{"formula": "(110) surface of molybdenum, initially bare, with 14.3 hydrogen atoms added per square nanometer", "case": "recoil ejection of H from the surface, single trajectory, topmost H bonded to 3 Mo atoms of the slab and given 3.303 eV of kinetic energy along the outward normal, 0.84 nm² supercell, T = 0 K", "xc": "r²SCAN molecular dynamics", "height of the H atom above its initial position at 2.2 fs [Å]": 0.54, "height of the H atom above its initial position at 4.77 fs [Å]": 1.07, "height of the H atom above its initial position at 8.28 fs [Å]": 1.58, "height of the H atom above its initial position at 12.55 fs [Å]": 2.00, "height of the H atom above its initial position at 21.03 fs [Å]": 2.57}
{"formula": "a free-standing (101) film of 6 cation layers cut from anatase (I41/amd) TiO2", "case": "2×1 cell, bare, doped with 1 N for O and 1 F for O per 39 Å² cell, dopants in the middle layers", "xc": "PBEsol on r²SCAN+rVV10 geometries", "remark": "not checked against measurements", "nitrogen dissolution energy (HF + NH3 in, H2O out) [eV per N]": 1.438, "magnitude of the change in the vacuum-level step ΔE_vac due to doping [eV]": 0.00}
{"formula": "amorphous indium gallium zinc oxide with an atomic ratio of In:Ga:Zn = 2:1:3", "case": "O atom (neighbours Zn at 1.85 Å (which has 4 O), Zn at 1.94 Å (5 O), In at 2.16 Å (4 O); 3.3 Å from the defect) at an O vacancy holding one H (charge -1; as H on metal; the missing O was bonded to 3 In; nearest metals In at 2.1 Å, In at 2.6 Å, In at 2.6 Å, Ga at 2.6 Å and Ga at 3.1 Å)", "xc": "HSE06 on r²SCAN geometries", "remark": "such values missed their lab check; a learned potential made the glass; the structure isn't a minimum in HSE06; it may ionize in a larger cell; metals trap two of the electrons, and in HSE06 such forms are almost never as stable as charge +1", "¹⁷O QCC (C_Q) [MHz]": 4.26, "quadrupole asymmetry parameter η": 0.74}
{"formula": "reaction Me-amd* → CH3NC(CH3)NCH2* + H* on Ru(10-15) precovered with 3.0 O per nm²", "case": "1.35 nm² cell, Me-amd: N,N'-dimethylacetamidinate", "xc": "r²SCAN+rVV10//rev-vdW-DF2", "remark": "not checked against measurements", "surface reaction energy ΔE, each adsorbate in its own cell [eV]": -0.13}
{"formula": "amorphous indium gallium zinc oxide with an atomic ratio of In:Ga:Zn = 2:1:2", "case": "Zn atom (bonded to 4 O and 1 H; to 4 O without the defect; 2.05 Å from the defect) at interstitial H (charge -1; as H on metal; nearest metals Zn at 1.7 Å, Ga at 2.0 Å, Zn at 2.0 Å, Ga at 3.1 Å and Zn at 3.2 Å)", "xc": "r2SCAN", "remark": "not checked against measurements; a learned potential made the glass; usually not the lowest form at this charge; without the cell's charged background, about 0.2 eV higher per unit of positive charge; with the core hole its sign may differ", "initial-state Zn 1s core-level shift (CLS) from the mean Zn binding energy in the defect-free film [eV]": 0.18, "initial-state Zn 1s core-level binding energy shift relative to the same atom in the defect-free structure [eV]": 0.11}
{"formula": "hydroxylated α-Al2O3(0001), with 15.3 bridging OH per nm²", "case": "band of the O-H stretch of weakly hydrogen-bonded OH bonded to two Al (the higher in wavenumber of 2 such; one mode per cell) at the reacting site before the step O-SiMe3* + ZnEt2 → O-ZnEt* + SiMe3Et (earlier: SiMe3(NMe2) binds at O-H and loses NMe2 as HNMe2), 1.4 nm² cell", "xc": "r²SCAN+rVV10", "average length of the bonds undergoing the stretching vibration [Å]": 0.955, "bond-parallel Cartesian force constant k_∥ between the two bonded atoms [eV/Å²]": 51.3, "H-bond contact distance between H and C [Å]": 2.22}
{"formula": "Bi on Zr's site in amorphous Ni50Zr50", "case": "mean over sites", "xc": "RPBE on r²SCAN geometries", "remark": "the same calculation in r2SCAN missed its lab check; a learned potential made the glass; only 2 sites gave a value; sites were chosen for an easy hop of the host's atom", "difference in vacancy-mediated diffusion activation energy from Zr self-diffusion, taken as barrier difference less vacancy binding energy [eV]": -0.11}
{"formula": "non-crystalline SrTiO3", "case": "reaction Sr-O + HCl → Sr-Cl + H-O of one molecule with one Sr-O bond, at one 2.48 Å bond picked for a low transition state, with the attacked Sr bonded to 7 O, and the leaving O to 1 Ti and 3 Sr at angles of 96°, 98° and 156° to the bond, before the molecule comes", "xc": "r²SCAN+rVV10", "remark": "a learned potential made the glass", "QTAIM charge of the attacked Sr center [e]": 1.65, "Bader charge q(O) of the leaving atom [e]": -1.27}
{"formula": "a-InGaZnO4 cooled at a rate of 3 × 10¹² K/s", "case": "O atom (of a hydroxyl; neighbours In at 2.14 Å (which has 5 O), In at 2.25 Å (5 O); H at 0.979 Å; 0.98 Å from the defect) at interstitial H (charge +1; as a hydroxyl; nearest metals In at 2.6 Å, In at 2.6 Å, In at 2.6 Å, Zn at 2.7 Å and Zn at 3.0 Å)", "xc": "HSE06 on r²SCAN geometries", "remark": "such values missed their lab check; a learned potential made the glass", "¹⁷O QCC (C_Q) [MHz]": -5.41, "quadrupole asymmetry parameter η": 0.51}
{"formula": "aminated monoclinic HfO2(001), with 3.8 bridging NH2 and 3.8 bridging OH per nm²", "case": "band of the rock of NH2 bonded to two Hf (3 modes per cell) at the reacting site before the step N-H* + HfCl4 → N-HfCl3* + HCl, 1.1 nm² cell", "xc": "PBEsol", "remark": "not checked against measurements; rough, from few k-points", "per-cell infrared absorption intensity summed over x and y in the surface plane [km/mol]": 87}
{"formula": "the reaction CH3OH* → CH3* + OH* on Rh(211) precovered with 1.7 hfac per nm²", "case": "1.78 nm² cell, hfac: hexafluoroacetylacetonate", "xc": "r²SCAN+rVV10//rev-vdW-DF2", "remark": "the same calculation in rev-vdW-DF2 missed its lab check on clean surfaces' barriers; the layer has a lower arrangement that the search missed; the search may have missed a lower arrangement of the layer; any barrier to entering the layer is left out; the slab's lower magnetic state isn't used", "saddle-point energy with respect to the gaseous reactant [eV]": 0.15}
{"formula": "Co (cobalt)", "sg": "P63/mmc", "case": "[2-1-13] tensile deformation with full transverse and shear relaxation", "xc": "PBEsol", "remark": "not checked against measurements; in PBEsol an instability sets in before the peak", "ε_eng at peak tensile stress [%]": 10.6}
{"formula": "(2×1)-reconstructed Ge(100) surface with each dimer atom capped by a single H", "case": "etch step (*Ge)2(*GeH)GeCl + HCl(g) → (*Ge)(*GeH)GeCl2 + *GeH (HCl breaking the Ge-Ge back bond), A_cell = 1.28 nm²", "xc": "HSE06-D3(BJ)//r²SCAN+rVV10 with a ωB97M-V cluster correction", "remark": "r2SCAN+rVV10 missed its lab check on barriers", "energy barrier from the adsorbed reactants to the transition state [eV]": 1.75, "relative TS energy (separated reactants = 0) [eV]": 1.47, "back-reaction barrier [eV]": 1.30, "largest energy rise from any state to a later one on the reaction profile (overall barrier) [eV]": 1.75}
{"formula": "OH-terminated α-cristobalite SiO2(101) with 4.9 single Si-OH groups per nm²", "case": "those unreacted O-H bonds that were held in place (7 per cell) around the step O-MoCl4* + NH3 → O-MoCl3(NH2)* + HCl (earlier: MoCl5 binds at O-H and loses Cl as HCl), 1.6 nm² per periodic cell", "xc": "finite-field PBEsol", "remark": "not checked against measurements; the product may have lower forms; each bond is taken as a local mode", "total infrared stretching intensity after the reaction step, polarised perpendicular to the surface [km/mol]": 348}
{"formula": "amorphous Ga-Zn oxide (Ga:Zn = 5:1)", "case": "O vacancy holding one H (charge -1; with two electrons trapped on metals)", "xc": "r2SCAN", "remark": "not checked against measurements; a learned potential made the glass; with the core hole its sign may differ; some sites include a lasting rearrangement of the glass", "1σ dispersion of the initial-state O 1s binding energy shift among 27 sites, averaged per site over O within 4 Å of the defect, relative to the same atoms without the defect [eV]": 0.06}
{"formula": "the reaction SiH4* → SiH3* + H* on Ni/Si-terminated NiSi(111) precovered with 1.9 dmap per nm²", "case": "1.54 nm² cell, dmap: 1-dimethylamino-2-propoxide", "xc": "RPBE//rev-vdW-DF2", "remark": "an adsorbed state may be short-lived; the layer has a lower arrangement that the search missed", "E_a from the adsorbed reactant [eV]": 0.69}
{"formula": "parallel GaSe bilayer at 50% of the interlayer displacement from AbbA BccB to AbbA CaaC stacking", "case": "biaxially strained by -2%, stacking written from the bottom layer up, anion sites capitalized", "xc": "r²SCAN+rVV10", "remark": "not checked against measurements", "sliding energy measured from the AbbA BccB registry [meV per unit cell]": 12.21, "interlayer distance between facing atomic planes [Å]": 3.446}
{"formula": "short-circuited Ru(0001)/HfO2(111)/Ru(0001) capacitor with a polar Pca2_1 film", "case": "6 cation planes thick, hcp Ru strained to fit the film, abrupt single-domain model, polarization counted from cubic fluorite, with 1/2 O added for each outermost cation at its top interface, polarized away from the top interface", "xc": "r²SCAN+rVV10", "remark": "not checked against measurements", "E_⊥ in the film (normal to the film plane, negative if opposing P) [MV/cm]": -2.3}
{"formula": "C-type scandium oxide", "case": "cerium dopant on a scandium site, substitutional site 8a, coordination number 6 with O ligands, mean bond length at the site 2.12 Å", "xc": "r2SCAN", "distance between Ce and its nearest neighbor O in the 0 charge state [Å]": 2.31, "Ce dopant offset from the lattice site at q = 0 [Å]": 0.00}
{"formula": "H-covered Si(001)-2×1", "case": "neutral Sb atom on Si's site, 2.36 nm² cell", "xc": "r²SCAN+rVV10", "remark": "a state is metallic, and so sensitive to the k-mesh", "Hirshfeld charge of the Sb atom (in the top atomic layer) [e]": 0.22, "Hirshfeld charge of the Sb atom (in the third atomic layer (between the dimer rows)) [e]": 0.14, "Hirshfeld charge of the Sb atom (in the third atomic layer (under a dimer row)) [e]": 0.14, "Hirshfeld charge of the Sb atom (in the fourth atomic layer (between the dimer rows)) [e]": 0.14, "Hirshfeld charge of the Sb atom (in the fourth atomic layer (under a dimer row)) [e]": 0.14, "Hirshfeld charge of the Sb atom (in the sixth atomic layer) [e]": 0.14}
{"formula": "Ir(100): cyclo[C(CH3)CH2CH2CH2CH]* → cyclo[C(CH3)CH2CH2CHCH]* + H*", "xc": "harmonic transition-state theory on optB88-vdW//rev-vdW-DF2", "remark": "the same calculation in rev-vdW-DF2 missed its lab check on barriers", "log10 k_fwd (s⁻¹) at 200 °C": 9.1, "log10 k_fwd (s⁻¹) at 300 °C": 9.8, "log10 k_fwd (s⁻¹) at 400 °C": 10.3, "log10 of the site-normalized backward rate constant in s⁻¹ at unit coverages, 300 °C": 5.6, "log₁₀ of the surface reaction probability per collision from the gas phase at 300 °C": 0.0}
{"formula": "α-gallium nitride", "case": "fluorine dopant on a nitrogen site neighboring an arsenic dopant on a nitrogen site, total spin moment of 1 μB in the +1 charge state and 0 μB in the 0 charge state", "xc": "HSE06", "remark": "one charge is never the lowest (negative U); such values missed their lab check", "PL band width W(0 K) for hole capture by the 0 state [eV]": 0.43}
{"formula": "second transition state in water-phase cleavage of the Si-C bond of the low-k organosilicate model Si(OH)3-CH3 by HF", "case": "6 further explicit waters, etchant at 1 mol/L, associative path; at this point: Si-C breaks and 3 H transfers", "xc": "ωB97M-V/SMD//B3LYP-D4", "bond order (Wiberg) of the Si–C linkage to the departing fragment": 0.38, "IAO charge on the central Si atom [e]": 1.87, "leaving C atom charge (IAO) [e]": -0.95}
{"formula": "the aqueous cleavage of the Si-O bond of Si(OH)3-OSi(OSiH3)3 (a cluster model of SiO2) by HF2⁻", "case": "3 further explicit waters, etchant at 1 mol/L, associative path", "xc": "ωB97M-V/C-PCM//B3LYP-D4", "remark": "this method missed its lab check", "Gibbs energy of activation at 25 °C taken as the largest increase from the reactants or any preceding minimum [kJ mol⁻¹]": 56.0, "log10 of the pseudo-first-order Eyring rate constant per bond in s⁻¹ at 25 °C and 1 mol/L etchant": 3.0}
{"formula": "C-type yttrium oxide", "case": "cobalt dopant on an yttrium site, charge -2, spin 1, on the Y site with 6 O at a mean 2.28 Å, about C1 symmetry, nucleus: Co with 3 O at 2.01 to 2.09 Å, part of the defect and with the most spin", "xc": "r²SCAN on HSE06 geometries", "Voronoi spin population of the atom [electrons]": 2.045}
{"formula": "the aqueous cleavage of the Si-Si bond of SiH(SiH3)F-SiH3 (a cluster model of silicon) by acid hydrolysis with H3O⁺", "case": "3 further explicit waters, etchant at 1 mol/L, associative path", "xc": "DLPNO-CCSD(T)/CBS//B3LYP-D4 plus ωB97M-V/SMD solvation", "remark": "this method missed its lab check; probably too high, as the hydronium must stay beside the bond", "ΔG of the reactant complex vs. separated reactants (25 °C) [kJ mol⁻¹]": 39.8, "ΔG(separated reactants → intermediate adduct) at 25 °C [kJ mol⁻¹]": 67.6, "relative Gibbs energy of TS2 at 25 °C (Si-Si bond cleavage and 2 H transfers, separated reactants = 0) [kJ mol⁻¹]": 174.8, "ΔG_PC relative to isolated reactants (T = 25 °C) [kJ mol⁻¹]": -48.5}
{"formula": "aqueous Si–H oxidation of SiF3-H with H2SO5 as the oxidant", "case": "microsolvated by 3 additional waters, 1 M etchant with its components preassociated, oxidation via a stepwise route", "xc": "ωB97M-V/C-PCM//B3LYP-D4", "remark": "this method missed its lab check", "ΔG of the reactant complex vs. separated reactants (25 °C) [kJ mol⁻¹]": 33.0, "ΔG_TS1 referenced to the separate reactants (Si–O bond making and H transfer, T = 25 °C) [kJ mol⁻¹]": 77.0, "ΔG(separated reactants → intermediate adduct) at 25 °C [kJ mol⁻¹]": 65.2, "TS2 free energy relative to the sum of the isolated reactants (H-O forms as Si-H and O-O break with H transfer, T = 25 °C) [kJ mol⁻¹]": 117.2, "ΔG_PC relative to isolated reactants (T = 25 °C) [kJ mol⁻¹]": -424.1}
{"formula": "alpha-quartz germanium dioxide", "case": "nitrogen dopant on an oxygen site neighboring a hafnium dopant on a germanium site, minimum-energy configuration at every charge state", "xc": "r2SCAN", "remark": "not checked against measurements", "Ω_rel for q = +1 with E_F at the valence-band maximum [Å3]": 11.0, "charge-state +1 relaxation volume, Fermi level pinned to the conduction band edge [Å3]": 17.7}
{"formula": "gaseous W(vtms)(CO)4", "case": "name: tetracarbonyl(vinyltrimethylsilane)tungsten", "xc": "ωB97M-V//ωB97X-D3(BJ)", "ΔE_relax (cation, neutral geometry → rearranged cation geometry) [eV]": -0.31, "anion energy change on relaxation from the neutral geometry (with rearrangement) [eV]": -1.09}
{"formula": "TaC (tantalum carbide)", "sg": "Fm-3m", "case": "interstitial gallium (Ga_i) diffusion", "xc": "optB86b-vdW on r²SCAN geometries", "remark": "not checked against measurements", "E_m (3D) [eV]": 2.69, "transition-state solution energy of Ga, highest saddle, vs. elemental bulk Ga [eV]": 11.44, "energy of the true interstitial relative to the lowest-energy configuration, in which it occupies a host site [eV]": 0.50, "diffusion barrier between interstitial sites, excluding paths that rest on a host atom's site [eV]": 2.20}
{"formula": "reaction Cu(dmap)2(g) + [AlI3]2(g) + 3 H2(g) → CuAl2(s) + Hdmap(g) + CH3N(CH3)CH2C(CH3)O(g) + 6 HI(g)", "case": "Hdmap: 1-dimethylamino-2-propanol, dmap: 1-dimethylamino-2-propoxide", "xc": "r²SCAN+rVV10//rev-vdW-DF2", "remark": "this method missed its lab check, putting depositions too far uphill", "electronic energy of reaction [eV]": 6.00, "Δ_rG at 200 °C, p_i = 1 bar for every gas [eV]": 3.22, "Δ_rG at 300 °C, p_i = 1 bar for every gas [eV]": 2.70, "Δ_rG at 400 °C, p_i = 1 bar for every gas [eV]": 2.19}
{"formula": "amorphous Ga-Zn-O with Ga:Zn = 1:2", "case": "O atom (bonded to 1 Ga and 3 Zn; 3.80 Å from the defect) at interstitial H (charge -1; as a hydroxyl; nearest metals Zn at 2.3 Å, Zn at 2.4 Å, Zn at 2.4 Å, Zn at 2.7 Å and Ga at 2.9 Å)", "xc": "r2SCAN", "remark": "not checked against measurements; a learned potential made the glass; it may ionize in a larger cell; metals trap two of the electrons, and in HSE06 such forms are almost never as stable as charge +1; includes a lasting rearrangement of the glass; without the cell's charged background, about 0.2 eV higher per unit of positive charge; with the core hole its sign may differ", "initial-state O 1s core-level shift (CLS) from the mean O binding energy in the defect-free film [eV]": -0.13, "initial-state O 1s core-level binding energy shift relative to the same atom in the defect-free structure [eV]": -0.17}